At the r2SCAN+rVV10 level, rhombohedral Zr<sub>2</sub>CTe<sub>2</sub> (space group No. 166) shows an average volume per atom of 22 Å³ per atom.

At the DFT (r2SCAN) level, hexagonal Sr<sub>7</sub>Cl<sub>2</sub>F<sub>12</sub> (space group No. 174) shows an average volume per atom of 16 Å³ per atom.

At the r2SCAN+D4 level, orthorhombic HfZrN<sub>2</sub>I<sub>2</sub> (space group No. 25) shows an average volume per atom of 24 Å³ per atom.

At the rev-vdW-DF2 level, tetragonal BeCN<sub>2</sub> (space group No. 119) shows an average volume per atom of 9 Å³ per atom.